Calculated properties

KRbMnF5 (space group Pmmm); r²SCAN (remark: doubtful: the cell and its end members may not have kept one structure); formation energy referenced to the P4/mmm phases of Rb2MnF5 and K2MnF5: -0.094 meV/atom